At the binary-encounter-Bethe (BEB) theory on G0W0 levels//ωB97X-D3(BJ) level, gaseous GaH2Br (name: bromodihydridogallium) (remark: not checked against measurements) shows an electron energy at the peak of the ionization cross section of 64 eV.
According to binary-encounter-Bethe (BEB) theory on G0W0 levels//ωB97X-D3(BJ), gaseous GeFBr2 (name: dibromofluorogermyl radical) (remark: not checked against measurements) has an electron energy at the peak of the ionization cross section of 68 eV.
According to binary-encounter-Bethe (BEB) theory on G0W0 levels//ωB97X-D3(BJ), gaseous C6F14 (name: perfluorohexane) (remark: not checked against measurements) has an electron energy at the peak of the ionization cross section of 120 eV.
At the binary-encounter-Bethe (BEB) theory on G0W0 levels//ωB97X-D3(BJ) level, gaseous Sn(SiCl3)Cl3 (name: trichloro(trichlorosilyl)tin) (remark: not checked against measurements) shows an electron energy at the peak of the ionization cross section of 68 eV.
At the binary-encounter-Bethe (BEB) theory on G0W0 levels//ωB97X-D3(BJ) level, gaseous Sn(SiH3) (name: (silyl)tin) (remark: not checked against measurements) shows an electron energy at the peak of the ionization cross section of 48 eV.
At the binary-encounter-Bethe (BEB) theory on G0W0 levels//ωB97X-D3(BJ) level, gaseous SiCl2(NHMe2) (name: dichloro(dimethylamine)silicon) (remark: not checked against measurements) shows an electron energy at the peak of the ionization cross section of 67 eV.
At the binary-encounter-Bethe (BEB) theory on G0W0 levels//ωB97X-D3(BJ) level, gaseous GaH(OiPr) (name: hydrido(isopropoxo)gallium) (remark: not checked against measurements) shows an electron energy at the peak of the ionization cross section of 76 eV.
At the binary-encounter-Bethe (BEB) theory on G0W0 levels//ωB97X-D3(BJ) level, gaseous InH3(OH2) (name: aquatrihydridoindium) (remark: not checked against measurements) shows an electron energy at the peak of the ionization cross section of 76 eV.